Computed values

Q: What does DFT (r2SCAN) give for CaYbC$_2$Br [P$\bar{1}$]?
A: The permittivity at 633 nm (ε1) is 1.0 and the permittivity at 633 nm (ε2) is 1.9.